Simulation summary

[HSE] Ni2PdIrSi2 (P4mm), point defect V_Ni^0, 24-atom cell: density of electronic states g(E) within roughly 0.4 eV on either side of the Fermi level = 0.285 states/eV per atom
[r²SCAN] Nb7Ta (I4/mmm), point defect V_Nb^0 (site 3 of 3), 32-atom cell: density of electronic states g(E) within roughly 0.4 eV on either side of the Fermi level = 1.325 states/eV per atom
[r2SCAN+D3(BJ)] Pt3VSe5Te3 (P3m1): density of electronic states g(E) within roughly 0.4 eV on either side of the Fermi level = 0.341 states/eV per atom, spin polarization around the Fermi energy = 49.94 %, largest local spin magnetic moment μ_spin = 1.915 μB
[vdW-DF2] Pd5Zr3 (P4/mmm), point defect Au_Pd (site 2 of 3), 1 in 20: density of electronic states g(E) within roughly 0.4 eV on either side of the Fermi level = 0.645 states/eV per atom
[GGA-PBEsol] CoNb3 (Pm-3n), point defect V_Co^0, 32-atom cell: density of electronic states g(E) within roughly 0.4 eV on either side of the Fermi level = 1.102 states/eV per atom
[N12] ZrTiAs2TeSe (Imm2): density of electronic states g(E) within roughly 0.4 eV on either side of the Fermi level = 0.242 states/eV per atom
[LDA] MnTi2Te6 (P-3m1): density of electronic states g(E) within roughly 0.4 eV on either side of the Fermi level = 0.609 states/eV per atom, spin polarization around the Fermi energy = 7.85 %, largest local spin magnetic moment μ_spin = 3.569 μB
[LDA] Zn4FeSc5 (P4/mmm), point defect Al_Zn (next to 8 Sc and 6 Zn), 1 in 16: density of electronic states g(E) within roughly 0.4 eV on either side of the Fermi level = 0.855 states/eV per atom
[r2SCAN+rVV10] YZr5N6 (C2/m), neutral H interstitial, 36-atom cell: density of electronic states g(E) within roughly 0.4 eV on either side of the Fermi level = 0.292 states/eV per atom
[r2SCAN+D3(BJ)] Ta2Se (P4/nmm), point defect Ge_Ta (13-fold site), 25% Ge: density of electronic states g(E) within roughly 0.4 eV on either side of the Fermi level = 0.476 states/eV per atom
[r²SCAN] Pt3MnSr2Si4 (C222), point defect Cu_Pt (4-fold site), 1 in 9: density of electronic states g(E) within roughly 0.4 eV on either side of the Fermi level = 0.414 states/eV per atom, spin polarization around the Fermi energy = 1.41 %, total spin moment per cell = 10.46 μB, largest local spin magnetic moment μ_spin = 3.701 μB
[r2SCAN+SOC] Cu2Ni5La5 (C2/m), point defect Y_La (11-fold site), 1 in 15: density of electronic states g(E) within roughly 0.4 eV on either side of the Fermi level = 0.664 states/eV per atom